- In<sub>3</sub>Al<sub>4</sub>AsBi<sub>6</sub> in #160, uniaxially strained by +0.8% along [0001]: GAM volume 37 A^3/atom
- C<sub>6</sub>H<sub>6</sub>AlIO<sub>2</sub> in #2: HSE06+D3 (remark: doubtful) hole conductivity effective mass (directional harmonic mean) 3.841 mₑ
- Pd<sub>3</sub>PtP in #12, (001) in-plane biaxial strain of +2%, no out-of-plane cell relaxation: hybrid DFT (HSE06) calculated electronic band gap 0.0 eV
- C<sub>8</sub>H<sub>4</sub>Cl<sub>2</sub>N<sub>2</sub> in #15: r²SCAN+D3(BJ) (remark: doubtful) hole conductivity effective mass (directional harmonic mean) 1.928 mₑ
- chalcopyrite GaLiTe<sub>2</sub>: DFT (PBEsol) hole conductivity effective mass (directional harmonic mean) 0.332 mₑ
- AgCdSbS4 in I-4, on the lattice of AgCdPS4: hybrid DFT (HSE06) electron band mass 0.31 mₑ
- monoclinic AlNbO4 in C2/m, +1.5% uniaxial strain along [010], other dimensions held: DFT (PBEsol) (remark: doubtful) hole conductivity effective mass (directional harmonic mean) 2.962 mₑ
- AlMg<sub>2</sub>Si<sub>2</sub> in #71: DFT (LDA) volume 18 A^3/atom
- Hf5Pb in Cmmm, on the lattice of Nb5Pb: HSEsol calculated electronic band gap 0.0 eV
- InAlPt in #129, uniaxially strained by +1.5% along [100]: SevenNet-0 (machine-learned potential) volume 20 A^3/atom
- TaCu2 in Immm: PET-OMat-S (machine-learned potential) (remark: doubtful: it relaxed to a cell whose proportions differ from the given one's by over 8%) volume 14 A^3/atom
- Na2SiAsP in Ima2: PET-OMAD-S (machine-learned potential) Hill-averaged shear modulus G<sub>H</sub> 14.93 GPa, E<sub>VRH</sub> 38.50 GPa, Poisson's ratio (Hill) 0.290, v<sub>L</sub> (polycrystal) 4.376 km s⁻¹, S-wave velocity of the polycrystalline material 2.381 km s⁻¹, Θ<sub>D</sub> (elastic) 279.3 K
- In<sub>3</sub>BNAs<sub>3</sub> in #8: PET-MAD-S 1.6 (machine-learned potential) bulk elastic modulus 68 GPa
- CoHgC<sub>4</sub>N<sub>4</sub>Se<sub>4</sub> in #82, +1.6% (001) biaxial strain: PET-OMat-S+D3(BJ) (machine-learned potential) (remark: doubtful: it relaxed to a cell whose proportions differ from the given one's by over 8%) strain energy 0.690 meV atom⁻¹, average in-plane normal stress (+ tensile, − compressive) 0.340 GPa
- InSbTe<sub>3</sub> in #156: r²SCAN+D3(BJ) formation energy per atom -0.3 eV atom⁻¹
- HgSiSe in #156: DFT (PBEsol) Θ<sub>D</sub> (elastic) 160.0 K
- La<sub>8</sub>As<sub>4</sub>Sb<sub>3</sub>P in #139, uniaxially strained by +4.5% along [001]: DFT (r2SCAN) unit cell dimension a 8.890 angstrom, c lattice constant 13.22 angstrom, density 5.745 g/cc, mean nearest-neighbor separation 3.120 angstrom, shortest P nearest-neighbour distance 3.048 angstrom, maximum distance from P to its first-shell neighbors 3.246 angstrom
- HfTi5Ga2O2 in Amm2: DFT (r2SCAN) density of states within about 0.2 eV of the Fermi energy 0.603 states/eV per atom
- 1T-TiSe2 in P-3m1, +0.75% uniaxial strain along [11-20]: r²SCAN+D3(BJ) density of states within about 0.2 eV of the Fermi energy 0.218 states/eV per atom, Fermi velocity averaged over the Fermi surface 3.149 10⁵ m/s, strain energy 0.381 meV atom⁻¹, σ (uniaxial, tension positive) 0.844 GPa
- Si<sub>3</sub>ZrO<sub>8</sub> in #111: SCAN+rVV10 (remark: doubtful: it relaxed to a cell whose proportions differ from the given one's by over 8%) calculated min. direct gap 5.153 eV
- GaNiSc in #189: SevenNet-l3i5 (machine-learned potential) Hill-averaged shear modulus G<sub>H</sub> 19.10 GPa, E<sub>VRH</sub> 54.03 GPa, elastic constant C<sub>11</sub> 130.0 GPa, elastic constant C<sub>12</sub> 91.03 GPa, elastic constant C<sub>13</sub> 99.64 GPa, elastic constant C<sub>33</sub> 107.4 GPa
- Ti<sub>4</sub>Pb<sub>2</sub>O<sub>9</sub>F<sub>2</sub> in #12, +2% (010) biaxial strain: DFT (LDA) electron band mass 1.47 mₑ
- BaSe<sub>2</sub>Mo<sub>2</sub>O<sub>11</sub> in #36: optB88-vdW electron band mass 2.11 mₑ
- Mn<sub>4</sub>C<sub>2</sub>PSe in #187: BEEF-vdW volume 11 A^3/atom